DFT results

* K₃CdH₅ (I4/mcm, tetragonal): DFT (PBEsol) D_calc 2.383 g/cm³, mean NN distance 2.227 Å, cell length a 7.520 Å, lattice parameter c 11.57 Å, average distance from Cd to its 4 nearest neighbors 1.814 Å
* Hf2TiCN2 (P-3m1), Sn substituting for Hf, 1 in 8: r2SCAN meta-GGA DOS near E_F (about ±0.4 eV) 0.329 states/eV per atom